Simulation summary

A neutral magnesium antisite on the zinc site (Mg_Zn) (site 2 of 3) in MgZnSe2 in Cm (pure-element reservoirs, 24-atom supercell) was studied in DFT-r2SCAN, where its ΔEf equals -1.25 eV.
A neutral I-on-Cu antisite in a sheet of CuI (36-atom cell, I-rich) was studied in optPBE-vdW (remark: doubtful: it includes the strain energy of another functional's geometry), where its ΔEf equals -0.42 eV.
Within vdW-DF2, a neutral calcium monovacancy (V_Ca) (14-fold site) in Ca3Ni2Ga3 in P-1 (pure-element reservoirs, 32-atom supercell) (remark: doubtful: it includes the strain energy of another functional's geometry) is found to have a ΔEf of 1.97 eV.
Within r2SCAN+D3(BJ), a neutral lanthanum monovacancy (V_La) (next to 2 As, 1 Ge and 3 Te) in La6Ge2AsTe3 in P-1 (pure-element reservoirs, 36-atom supercell) (remark: doubtful: it includes the strain energy of another functional's geometry) is found to have a ΔEf of 4.37 eV.
Within r2SCAN+SOC, the neutral carbon interstitial (C_i) in HfRh6Sb in P4/mmm (pure-element reservoirs, 32-atom supercell) is found to have a ΔEf of -0.08 eV.
A neutral oxygen monovacancy (V_O) (next to 1 Ga, 1 Sb and 1 Ta) in Ga2TaSbO8 in Cmmm (pure-element reservoirs, 24-atom supercell) was studied in MACE-MPA-0 (machine-learned potential), where its ΔEf equals 3.53 eV.
Within DFT-r2SCAN, a neutral C vacancy (next to 2 Cr and 4 Ti) in Ti5CrC2N4 in P1 (24-atom cell, from the pure elements) is found to have a ΔEf of 1.01 eV.
A neutral iron antisite on the chromium site (Fe_Cr) in Fe2CrCSn in P4/mmm (pure-element reservoirs, 30-atom supercell) was studied in DFT-HSE06 (remark: doubtful: it includes the strain energy of another functional's geometry), where its ΔEf equals 0.22 eV.
Within r2SCAN+SOC, the neutral nitrogen interstitial (N_i) in Sc6ZrS8 in Fm-3m (pure-element reservoirs, 30-atom supercell) (remark: doubtful: it includes the strain energy of another functional's geometry) is found to have a ΔEf of 1.41 eV.
Within DFT-HSE06, a neutral gallium monovacancy (V_Ga) (site 3 of 4) in InGa4As4Sb in Cm (pure-element reservoirs, 30-atom supercell) (remark: doubtful: it includes the strain energy of another functional's geometry) is found to have a ΔEf of 4.02 eV.
Within PET-OMAD-S (machine-learned potential), the neutral boron interstitial (B_i) in NbMo15 in Pm-3m (32-atom host supercell, Nb-rich regime) is found to have a ΔEf of 1.55 eV.
Within SevenNet-0 (machine-learned potential), a neutral bromine monovacancy (V_Br) in Tl6SBr4 in P4/mnc (pure-element reservoirs, 44-atom supercell) is found to have a ΔEf of 1.74 eV.
Within DFT-PBEsol, a neutral silver antisite on the iodine site (Ag_I) (site 2 of 2) in AgGaBr2I2 in P1 (pure-element reservoirs, 30-atom supercell) is found to have a ΔEf of 1.91 eV.
Within OFR2, a neutral Se vacancy (next to 1 Be and 3 Zn) in Be2CdZn2Se5 in R3m (40-atom cell, from the pure elements) (remark: doubtful: it includes the strain energy of another functional's geometry) is found to have a ΔEf of 3.96 eV.
Within DFT-PBEsol, a neutral titanium monovacancy (V_Ti) (14-fold site) in Ti6Al2P in P-62m (pure-element reservoirs, 54-atom supercell) is found to have a ΔEf of 2.90 eV.
Within PET-MAD-S 1.6 (machine-learned potential), a neutral copper antisite on the rhodium site (Cu_Rh) in MgRhCu2 in P4/mmm (pure-element reservoirs, 32-atom supercell) is found to have a ΔEf of 0.47 eV.
Within DFT (LDA), a neutral magnesium antisite on the molybdenum site (Mg_Mo) in MgMoF5 in C2/c (pure-element reservoirs, 28-atom supercell) (remark: not the ground state; doubtful: it includes the strain energy of another functional's geometry) is found to have a ΔEf of -5.57 eV.
Within DFT-PBEsol, a neutral Ti vacancy in Ti2Rh5Si in Pbam (32-atom cell, from the pure elements) is found to have a ΔEf of 4.02 eV.
Within BLYP, a neutral silicon monovacancy (V_Si) (site 4 of 5) in MoSi5C6 in P3m1 (pure-element reservoirs, 48-atom supercell) (remark: doubtful: it includes the strain energy of another functional's geometry) is found to have a ΔEf of 5.73 eV.
Within DFT-r2SCAN, a neutral C vacancy (site 2 of 3) in BeB2C2 in Pmmn (40-atom cell, from the pure elements) is found to have a ΔEf of 4.96 eV.
A neutral F interstitial in In7As5Sb2 in Cm (42-atom cell, from the pure elements) was studied in SevenNet-0 (machine-learned potential), where its ΔEf equals -2.58 eV.
A neutral Hf vacancy in HfTiSnS6 in P3m1 (36-atom cell, from the pure elements) was studied in rVV10 (remark: doubtful), where its ΔEf equals 8.44 eV.
Within MACE-MPA-0 (machine-learned potential), a neutral cobalt monovacancy (v_Co) in V6RhCo in Pm-3 (pure-element reservoirs, 32-atom supercell) is found to have a ΔEf of 3.07 eV.
Within DFT-HSE06, a neutral platinum monovacancy (V_Pt) (next to 2 Au and 10 Pt) in Pt3Au in Pmmm (32-atom host supercell, Pt-rich regime) (remark: doubtful: it includes the strain energy of another functional's geometry) is found to have a ΔEf of 0.87 eV.
A neutral gold monovacancy (V_Au) in ScPtAu in I4mm (pure-element reservoirs, 27-atom supercell) was studied in DFT-PBEsol, where its ΔEf equals 1.43 eV.
A neutral molybdenum monovacancy (v_Mo) (next to 4 Mo and 4 V) in V2Mo3 in R-3m (35-atom host supercell, Mo-rich regime) was studied in PET-MAD-S 1.6 (machine-learned potential), where its ΔEf equals 3.71 eV.
A neutral Pb-on-Ti antisite in Pb3Ti2SnO9 in Pmm2 (30-atom cell, from the pure elements) was studied in DFT-r2SCAN, where its ΔEf equals 8.01 eV.
A neutral oxygen monovacancy (V_O) (4-fold site) in YWO4 in Cmmm (pure-element reservoirs, 24-atom supercell) was studied in DFT-HSE06 (remark: doubtful: it includes the strain energy of another functional's geometry), where its ΔEf equals 3.01 eV.
A neutral silicon antisite on the germanium site (Si_Ge) (site 1 of 7) in SnGe7Si4 in Pm (pure-element reservoirs, 24-atom supercell) was studied in revTPSS (remark: doubtful: it includes the strain energy of another functional's geometry), where its ΔEf equals 0.09 eV.
Within r2SCAN+D3(BJ)-ATM, a neutral mercury antisite on the sulfur site (Hg_S) (next to 2 Hg and 4 Mg) in Mg3HgS4 in Cmmm (pure-element reservoirs, 32-atom supercell) is found to have a ΔEf of 3.60 eV.
Within r2SCAN+SOC, a neutral Si vacancy (site 6 of 7) in Si7C4Ge3 in P1 (28-atom cell, from the pure elements) (remark: doubtful: it includes the strain energy of another functional's geometry) is found to have a ΔEf of 4.43 eV.
Within MACE-MPA-0 (machine-learned potential), the neutral oxygen interstitial (O_i) in PdAu3 in Pmm2 (32-atom host supercell, Au-rich regime) is found to have a ΔEf of 1.29 eV.